Calculated properties

Task: estimate the PBEsol ΔSCF on r2SCAN+rVV10 geometries result for a surface Ga atom (bonded to 4 O; 1.6 Å below the surface's top heavy atom; one of 4 alike) of hydroxylated β-Ga2O3(010), with 5.8 terminal OH and 5.8 bridging OH per nm² (remark: its lab check passed, but had no case like this).
Answer: core-level Ga 2p3/2 binding-energy shift (relative to the substrate's own line) 0.07 eV

Q: What does transition-state theory on rev-vdW-DF2//r2SCAN+rVV10 (no better than guessing on published processes) give for the initial uptake of MoO2Cl2 after the inhibitor benzotriazole (100 Pa; a full layer wherever it stays) on pristine Mo(110) compared with an amorphous Si3N4 surface carrying 4.3 NH2 and 4.3 NH groups per nm² (partial pressure of the precursor: 10 Pa) (remark: this method missed its lab check on sticking probabilities; first steps on ideal surfaces, not a film's selectivity; one patch of a glass that a learned potential made; the limits are for a further step that takes 1 s or no time; the slab has a lower form; this approach missed its lab check on selectivity; uptake on Mo(110) may be too high; uptake on Si3N4 may be too high)?
A: The lower limit of log10 of the uptake rate on Mo(110) over that on Si3N4 (250 °C) is 13.3, the lower limit of log10 of the uptake rate on Mo(110) over that on Si3N4 (400 °C) is 11.4, the lower limit of log10 of the uptake rate on Mo(110) over that on Si3N4 (550 °C) is 6.4, the upper limit of log10 of the uptake rate on Mo(110) over that on Si3N4 (250 °C) is 15.2, the upper limit of log10 of the uptake rate on Mo(110) over that on Si3N4 (400 °C) is 12.9 and the upper limit of log10 of the uptake rate on Mo(110) over that on Si3N4 (550 °C) is 11.3.

Q: What does r2SCAN+rVV10 give for WOCl4 adsorbed on bare Cu(111) (coverage 1.14 per nm², intact) (remark: partly dissociated, with a bond stretched by over 18%)?
A: The net Bader charge on the adsorbate is -1.01 e, the work function change on adsorption is 0.58 eV and the magnitude of the adsorbate's Hirshfeld spin moment is 0.86 μB.

Task: estimate the DD-r2SCAN result for an Os substitutional (Os_Ge) in diamond-cubic Ge (net spin moment: 0 μB for charge 0, 1 μB for charge -1) (remark: one charge would lose its carrier to a band; from an extrapolated curve; such values missed their lab check).
Answer: relaxation energy (charge -1, from the geometry of charge 0) 0.06 eV and Huang Rhys factor (charge -1, from the geometry of charge 0) 6.3

Q: What does r2SCAN+SOC give for PdAl2 (Fm-3m) (remark: not checked against measurements)?
A: The ballistic conductance per area (across the (001) plane) is 0.953 ×10¹⁵ S/m², the ballistic conductance per area (across the (110) plane) is 0.919 ×10¹⁵ S/m², the ballistic conductance per area (across the (111) plane) is 0.971 ×10¹⁵ S/m² and the ballistic conductance per area (mean over all planes) is 0.948 ×10¹⁵ S/m².

Q: What does HISS give for Ba on Hf's site in monoclinic HfO2 (P21/c) (net spin 0 μB at charge 0 and 1 μB at charge -1) (remark: a lower electronic state was found; one charge is never the lowest (negative U); the carrier changes its orbital on the way; the host also self-traps holes; such barriers missed their lab check, and real ones can be far lower)?
A: The classical capture barrier from the configuration-coordinate curves (hole capture at charge -1) is 0.07 eV and the Marcus capture barrier (hole capture at charge -1) is 0.13 eV.

Task: estimate the HSE06 result for a near-interface Ga dangling bond with three As back-bonds at Al2O3/In0.5Ga0.5As(110) (In0.5Ga0.5As side, 1.1 Å from interface 1, i.e. the upper (110) face of In0.5Ga0.5As meeting Al2O3) (remark: one site in one model; one charge is only metastable; this method failed its lab check on Si and SiC).
Answer: transition level above valence band of In0.5Ga0.5As (+1/0) 1.02 eV, transition level above valence band of In0.5Ga0.5As (+1/-1) 0.93 eV and transition level above valence band of In0.5Ga0.5As (0/-1) 0.83 eV

Task: estimate the RPBE//rev-vdW-DF2 result for the reaction Ni(Me-amd)* → Ni* + Me-amd* on Si-terminated NiSi2(111) (Me-amd: N,N'-dimethylacetamidinate) (remark: this method puts whole depositions too far uphill).
Answer: reaction energy (each species adsorbed separately) 0.49 eV

Task: estimate the ωB97M-V//PBE0-D3(BJ) result for the gas-phase reaction PH2(OiPr) → PH3 + Me2CO (remark: not checked against measurements).
Answer: activation enthalpy at 298 K (one step) 305.6 kJ/mol, Gibbs energy of activation at 298 K and 1 bar (one step) 307 kJ/mol, Gibbs energy of activation at 500 K and 1 bar (one step) 308 kJ/mol and Gibbs energy of activation at 700 K and 1 bar (one step) 308 kJ/mol

Q: What does RPBE give for MeSH adsorbed on bare Mo(110) (0.89 intact molecules per nm²) (remark: the same calculation in r2SCAN+rVV10 missed its lab check; at best metastable, as a reacted form is lower in r2SCAN+rVV10)?
A: The adsorption energy (negative if bound) is -0.91 eV.

Task: estimate the r2SCAN+rVV10//rev-vdW-DF2 result for the reaction Al(C2H5)Cl2* → Al(C2H5)Cl* + Cl* on Al/Ir-terminated IrAl(110) (remark: the same calculation in rev-vdW-DF2 missed its lab check).
Answer: activation barrier from the adsorbed reactant 0.25 eV and energy of the transition state relative to the gas-phase reactant -2.02 eV

Q: What does PBEsol give for Sc-Al divacancy in ScAl (Pm-3m) (remark: the same calculation in r2SCAN missed its lab check on diffusion in compounds)?
A: The effective formation energy (stoichiometric crystal at 300 °C) is 1.91 eV.

Q: What does rev-vdW-DF2//r2SCAN+rVV10 give for MoCl5 adsorbed on a full inhibitor layer of diethyl sulfide (bound by Et2S → C2H5S* + C2H5*; 2.7 per nm²) on clean W(110) surface (supercell area of 1.48 nm²) (remark: not checked against measurements; the inhibitors move aside, over an unknown barrier)?
A: The molecular adsorption energy (negative if bound) is -3.50 eV.

Task: estimate the rev-vdW-DF2 result for interstitial C inside the layer in free-standing monolayer 2H-WSe2.
Answer: most stable charge with Fermi level in mid gap 0.00 e

Q: What does transition-state theory on optB88-vdW//r2SCAN+rVV10 (no better than guessing on published processes) give for the initial uptake of bis(ethylcyclopentadienyl)ruthenium after the inhibitor aniline (100 Pa; a full layer wherever it stays) on Cu2O(100) with 5.6 bridging OH per nm² (a model of copper's native oxide) versus methylated amorphous SiO2 (a model of SiOCH), with 2.8 Si-CH3 and 1.4 OH per nm² (precursor at 10 Pa) (remark: r2SCAN+rVV10 missed its lab check on sticking probabilities; first steps on ideal surfaces, not a film's selectivity; one patch of a glass that a learned potential made; the slab may have a lower form; this approach missed its lab check on selectivity; uptake on SiOCH is rough; uptake on oxidised Cu is rough)?
A: The log10 of the uptake rate on oxidised Cu over that on SiOCH (250 °C) is -15.5 and the log10 of the uptake rate on oxidised Cu over that on SiOCH (350 °C) is -13.7.

Q: What does optB88-vdW//rev-vdW-DF2 give for CH3NH2(ads) → CH3(ads) + NH2(ads) on ε-TaN(10-11) (N termination) (remark: the same calculation in rev-vdW-DF2 missed its lab check)?
A: The activation barrier from the adsorbed reactant is 1.64 eV and the energy of the transition state relative to the gas-phase reactant is -0.30 eV.